DFT results

AlCl3 adsorbed on silanol-terminated α-quartz SiO2(0001), 9.7 geminal Si–OH nm⁻², undissociated, 0.70 molecules/nm² / RPBE-D3//r2SCAN+rVV10 (remark: the same calculation in r2SCAN+rVV10 missed its lab check; counts from the monomer, though the vapour can be largely dimers) / adsorption energy E_ads (negative = exothermic) -1.34 eV
Cl2 adsorbate on NH2/NH-terminated β-Si3N4(0001) (6.0 NH2 nm⁻², 6.0 NH nm⁻²), undissociated, 0.67 molecules/nm² / RPBE-D3//r2SCAN+rVV10 (remark: not checked against measurements) / adsorption energy E_ads (negative = exothermic) -0.72 eV
CO2 adsorbed on bare Si(100), with buckled dimers (p(2×2)), coverage 0.85 per nm², intact / r2SCAN+rVV10 (remark: this method missed its lab check) / adsorption energy E_ads (negative = exothermic) -1.19 eV
Ru(dmpd)2 adsorbed on Ru(0001) precovered with 10.1 H per nm², 1.59 nm² cell, dmpd: 2,4-dimethylpentadienyl / optB88-vdW//rev-vdW-DF2 (remark: the same calculation in rev-vdW-DF2 missed its lab check on clean surfaces; the search may have missed a lower arrangement of the layer) / E_ads (negative if bound) -0.73 eV / E_ads − E_ads(clean surface), positive if weaker 0.38 eV
Ti(OiPr)4 adsorbed on bare α-Al2O3(0001), undissociated, 0.73 molecules/nm² / rev-vdW-DF2//r2SCAN+rVV10 (remark: not checked against measurements) / adsorption energy E_ads (negative = exothermic) -4.74 eV
Zn(C2H5)2 adsorbed on Cl-precovered Mo(110) with 8.0 Cl atoms per nm², 1.12 nm² of surface per periodic cell / r2SCAN+rVV10//rev-vdW-DF2 (remark: the same calculation in rev-vdW-DF2 missed its lab check on clean surfaces; the layer rearranges into a higher form than its reference, and a lower one may exist) / E_ads (negative if bound) -0.91 eV
atomic O adsorbed on fluorinated monoclinic HfO2(001), with 7.6 bridging F per nm², surface coverage 0.95 /nm² / rev-vdW-DF2//r2SCAN+rVV10 (remark: not checked against measurements; one of several forms of this termination; the surface is metastable, as it has a lower form) / adsorption energy E_ads (negative = exothermic) -2.26 eV / E(adsorbate/surface) − E(surface) − ½E(O2) 0.82 eV